Computed values

We ran PET-OMat-S (machine-learned potential) on ordered RhSn1.5Ge0.5 (space group Fmm2) and found that its shear modulus (VRH average) is 40.83 GPa, its Hill Young's modulus EH is 109.2 GPa, its Poisson's ratio (Voigt–Reuss–Hill average) is 0.337, its polycrystalline P-wave velocity is 4.275 km/s, its aggregate shear-wave velocity VS is 2.118 km/s and its θD from elastic constants is 263.9 K. We ran PET-OMat-S (machine-learned potential) on ordered In0.5Ga0.25Al0.25P (space group Pm) and found that its ΔEf is -0.35 eV atom⁻¹. We ran DFT (LDA) on CdCa2O3 (space group P-3m1) and found that its mean atomic volume is 12.9 Å³ per atom. When Cu2LuMg (space group Fm-3m) is calculated with WC, the ΔEf is -0.18 eV atom⁻¹. When L12 Ni3Ge (space group Pm-3m) (+0.8% uniaxial strain along [111]) is calculated with DFT (LDA), the calculated energy band gap is 0.00 eV. When Be3CdS3Se (space group Pmm2) (-1.5% uniaxial strain along [100]) is calculated with MACE-MPA-0 (machine-learned potential), the mean atomic volume is 17.6 Å³ per atom. When MgCd2HgS4 (space group Pm) is calculated with DFT-r2SCAN, the mean atomic volume is 24.8 Å³ per atom. When Sr2AuP (space group R-3m) is calculated with PET-OMAD-S (machine-learned potential), the frequency of the lowest Γ-point optical mode (negative values denote imaginary frequencies) is 67.24 cm-1. We ran rVV10 on SnHf2STe3Se2 (space group P1) and found that its mean atomic volume is 30.2 Å³ per atom. When Nb2ZnC (space group P63/mmc) (+2% biaxial strain in the (10-10) plane) is calculated with DFT-HSE06, the mean atomic volume is 14.8 Å³ per atom. When CuIr2Nb (space group P4/mmm) is calculated with DFT (LDA), the ΔEf is -0.36 eV atom⁻¹. We ran DFT-r2SCAN on VAlO4 (space group Cmcm) (remark: without LO-TO splitting) and found that its maximum zone-center phonon frequency (no LO-TO splitting) is 990 cm-1.